Calculated properties

Within ωB97M(2)//ωB97M-V, the gas-phase reaction Hf(vinyl)4 → HfH(vinyl)3 + C2H2 (remark: not checked against measurements; the saddle lies below the separated products) is found to have an enthalpy of activation at 298 K (one step) of 167.0 kJ/mol.
the gas-phase reaction Mo(CO)5 + HOSiH2OSiH2OH → MoH(OSiH2OSiH2OH)(CO)5 (second reactant: a molecular model of a pair of neighbouring silanols; surface modeled: silica) was studied in PW6B95-D3(BJ)//ωB97X-D3(BJ) (remark: not checked against measurements; a proton relay through the neighboring OH wasn't searched, and can be far lower), where its singlet TS enthalpy relative to isolated reactants (T = 298 K) equals 74.4 kJ/mol.
the gas-phase reaction SiF3(NEtMe) → SiF3(NHMe) + C2H4 was studied in ωB97M-V//PBE0-D3(BJ) (remark: not checked against measurements), where its enthalpy of activation at 298 K (one step) equals 311.9 kJ/mol, its activation Gibbs energy ΔG‡ at 298 K and 1 bar for a single step equals 311 kJ/mol, its activation Gibbs energy ΔG‡ at 500 K and 1 bar for a single step equals 310 kJ/mol and its activation Gibbs energy ΔG‡ at 700 K and 1 bar for a single step equals 309 kJ/mol.
Within PW6B95-D3(BJ)//ωB97X-D3(BJ), the gas-phase reaction MoF₆ + N₂H₄ → Mo(NH₂NH)F₅ + HF (remark: the same calculation in ωB97M-V missed its lab check on activation energies) is found to have a singlet TS enthalpy relative to isolated reactants (T = 298 K) of 18.8 kJ/mol.
Within PBE0-D3(BJ), the gas-phase reaction cyclo[C(CH2CH3)(SiI3)CHCHCHCH] → cyclo[C(CHCH3)CHCHCHCH] + SiHI3 (remark: the same calculation in ωB97M-V missed its lab check on main-group barriers) is found to have an activation enthalpy at 298 K (one step) of 279.1 kJ/mol and an activation entropy at 298 K and 1 bar (one step) of 4 J/(mol K).
the gas-phase reaction B(iBu)Cl2 → BHCl2 + Me2C=CH2 was studied in CCSD(T)//PBE0-D3(BJ) (remark: the same calculation in ωB97M-V missed its lab check), where its enthalpy of activation at 298 K (one step) equals 143.7 kJ/mol.
Within PW6B95-D3(BJ)//ωB97X-D3(BJ), the gas-phase oxidative addition MoCp2 + Si2H6 → Mo(SiH3)2Cp2 (remark: the same calculation in ωB97M-V missed its lab check on activation energies) is found to have an activation enthalpy at 298 K relative to the separated reactants on the triplet surface of 21.4 kJ/mol.
Within ωB97M-V//ωB97X-D3(BJ), the abstraction MoO₂Cl₂(g) + H(g) → MoO₂Cl(g) + HCl(g) (remark: this method missed its lab check on activation energies; a lower saddle may exist) is found to have a ΔH‡ (298 K, doublet path, vs. separated reactants) of 14.2 kJ/mol.
the gas-phase reaction ZnMe2 + H2O → ZnMe(OH) + CH4 was studied in r²SCAN-D4//PBE0-D3(BJ) (remark: not checked against measurements; the barrier from the reactants' complex may be much higher), where its enthalpy of activation at 298 K (one step, relative to separated reactants) equals 63.0 kJ/mol.
the gas-phase protolysis RhCp(CO)2 + N2H4 → Rh(NH2NH)(CO)2 + CpH was studied in PBE0-D3(BJ)//ωB97X-D3(BJ) (remark: the same calculation in ωB97M-V missed its lab check on activation energies), where its singlet TS enthalpy relative to isolated reactants (T = 298 K) equals 113.8 kJ/mol.
Within r²SCAN-D4//ωB97X-D3(BJ), the gas-phase reaction RuO4 + Si(OOH)(OSiH3)3 → RuO3(OOSi(OSiH3)3)(OH) (second reactant: a molecular model of a hydroperoxide; surface modeled: silica) (remark: not checked against measurements) is found to have a singlet TS enthalpy relative to isolated reactants (T = 298 K) of 63.1 kJ/mol.
Within optB88-vdW//PBE0-D3(BJ), the gas-phase reaction Si(CH3)3(OC(CF3)(CHC(CF3)(O))) → Si(CH2)(CH3)(OC(CF3)(CHC(CF3)(O))) + CH4 (remark: the same calculation in ωB97M-V missed its lab check on main-group barriers) is found to have an activation enthalpy at 298 K (one step) of 315.1 kJ/mol.